DFT results

At the PBEsol with a finer k-mesh on r2SCAN+rVV10 geometries level, a shorted capacitor of polar (Pca21) Hf0.5Zr0.5O2 (001) between Ta(110) electrodes (8 cation planes thick, ordered alloy, bcc Ta strained to fit the film, abrupt single-domain model, polarization counted from cubic fluorite) (remark: the same calculation in r2SCAN+rVV10 missed its lab check; includes any change in the interface's bonding) shows a ΔφBn on switching P from pointing toward the electrode to pointing away from it of -0.31 eV.

At the r2SCAN+rVV10 level, a shorted FeCAP made of (001)-oriented Pca21 Hf0.5Zr0.5O2 and W(110) electrodes (sharp-interface monodomain model, 8 cation planes, ordered alloy supercell, W (bcc, Im-3m) strained to the film's in-plane cell, cubic fluorite reference for P) (remark: this method missed its lab check; includes any change in the interface's bonding) shows a ΔφBn on switching P from pointing toward the electrode to pointing away from it of -0.27 eV, a thick-film-scaled change in the interfacial barrier EC − EF on ferroelectric switching (P away from minus toward the electrode) of -0.25 eV and an effective electrode screening length (λ_eff) of -0.020 Å.

According to RPBE on r2SCAN+rVV10 geometries, the short-circuited NbN(111)/wz-AlN(0001)/NbN(111) heterostructure with each electrode terminated by its N plane (8 cation monolayers, single-domain state, abrupt contacts to rs-NbN strained onto the film) (remark: the same calculation in r2SCAN+rVV10 missed its lab check; an electrode reconstructed; includes any change in the interface's bonding) has a ΔφBn on switching P from pointing toward the electrode to pointing away from it of 0.86 eV.

According to r2SCAN+rVV10, (0001)-oriented wurtzite AlN between shorted (110)-oriented niobium electrodes (monodomain ferroelectric 8 cation layers thick, bcc Nb strained to be commensurate with it, sharp interfaces) (remark: this method missed its lab check; includes any change in the interface's bonding) has a ΔφBn on switching P from pointing toward the electrode to pointing away from it of -0.56 eV, a thick-film-scaled change in the interfacial barrier EC − EF on ferroelectric switching (P away from minus toward the electrode) of -0.55 eV and an effective electrode screening length (λ_eff) of -0.018 Å.

At the r2SCAN+rVV10 level, a short-circuited MoN(0001)/Ga0.67Sc0.33N(0001)/MoN(0001) capacitor with a wurtzite film and N-terminated electrodes (8 cation layers thick, ordered alloy with zigzag minority-cation chains, NiAs-type MoN strained to match the film, abrupt interfaces, single domain) (remark: this method missed its lab check; an electrode reconstructed; includes any change in the interface's bonding) shows a ΔφBn on switching P from pointing toward the electrode to pointing away from it of 0.23 eV, a thick-film-scaled change in the interfacial barrier EC − EF on ferroelectric switching (P away from minus toward the electrode) of 0.24 eV and an effective electrode screening length (λ_eff) of 0.009 Å.

At the spin-polarized r2SCAN+rVV10 on geometries relaxed without spin level, t-BaTiO3(001) (space group P4mm) between Ir-terminated IrAl(001) electrodes in short circuit (17 cation planes with BaO outermost, IrAl (structure type CsCl) strained to the film's in-plane cell, sharp-interface monodomain model) (remark: the same calculation in r2SCAN+rVV10 missed its lab check; the electrode is strained by up to 6.2%; carriers spilled into the film in r2SCAN+rVV10, so barriers and fields reflect a pinned band edge, not the interface; includes any change in the interface's bonding) shows a ΔφBn on switching P from pointing toward the electrode to pointing away from it of -0.99 eV.

According to RPBE on r2SCAN+rVV10 geometries, a shorted FeCAP made of (001)-oriented Pca21 Hf0.5Zr0.5O2 and Mo(110) electrodes (sharp-interface monodomain model, 8 cation planes, ordered alloy supercell, Mo (bcc, Im-3m) strained to the film's in-plane cell, cubic fluorite reference for P) (remark: the same calculation in r2SCAN+rVV10 missed its lab check; includes any change in the interface's bonding) has a ΔφBn on switching P from pointing toward the electrode to pointing away from it of 0.20 eV.

At the PBEsol with a finer k-mesh on r2SCAN+rVV10 geometries level, an MFM capacitor at 0 V (ferroelectric: tetragonal P4mm BaTiO3 (001), both electrodes: Pd (001)) (17 cation planes thick, ending in BaO, fcc Pd strained to fit the film, abrupt single-domain model) (remark: the same calculation in r2SCAN+rVV10 missed its lab check; includes any change in the interface's bonding) shows a ΔφBn on switching P from pointing toward the electrode to pointing away from it of 0.26 eV.

At the RPBE on r2SCAN+rVV10 geometries level, tetragonal (P4mm) PbTiO3(001) sandwiched between RuO2-terminated SrRuO3(001) electrodes under short-circuit conditions (17 cation planes thick, ending in PbO, cubic perovskite SrRuO3 strained to fit the film, abrupt single-domain model, with Ba in place of all the outermost cations at its top interface, at the bottom electrode) (remark: the same calculation in r2SCAN+rVV10 missed its lab check; carriers spilled into the film in r2SCAN+rVV10, so barriers and fields reflect a pinned band edge, not the interface; sensitive to spin; a band edge is near the Fermi level in r2SCAN+rVV10, so carriers may spill into the film; includes any change in the interface's bonding) shows a ΔφBn on switching P from pointing toward the electrode to pointing away from it of 0.95 eV.

According to spin-polarized r2SCAN+rVV10 on geometries relaxed without spin, the short-circuited TaN(111)/Pca2_1-HfO2(001)/TaN(111) heterostructure with each electrode terminated by its Ta plane (thickness: 8 cation planes, electrodes: TaN (B1) strained to the film, model: abrupt single-domain, P reference: cubic fluorite) (remark: the same calculation in r2SCAN+rVV10 missed its lab check; an electrode reconstructed; includes any change in the interface's bonding) has a ΔφBn on switching P from pointing toward the electrode to pointing away from it of -0.67 eV.

According to RPBE on r2SCAN+rVV10 geometries, a shorted capacitor of wurtzite Al0.75Sc0.25N (0001) between Cu(111) electrodes (8 cation planes thick, ordered alloy with zigzag chains of the rarer cation, fcc Cu strained to fit the film, abrupt single-domain model) (remark: the same calculation in r2SCAN+rVV10 missed its lab check; includes any change in the interface's bonding) has a ΔφBn on switching P from pointing toward the electrode to pointing away from it of -0.07 eV.

According to PBEsol on r2SCAN+rVV10 geometries, a shorted FeCAP made of (001)-oriented Pca21 Hf0.5Zr0.5O2 and Ru(0001) electrodes (8-cation-layer ordered-alloy film, hcp Ru coherently strained to it, single domain, atomically abrupt interfaces, cubic fluorite as the polarization reference) (remark: the same calculation in r2SCAN+rVV10 missed its lab check; the electrode is strained by up to 5.9%; includes any change in the interface's bonding) has a ΔφBn on switching P from pointing toward the electrode to pointing away from it of -0.19 eV.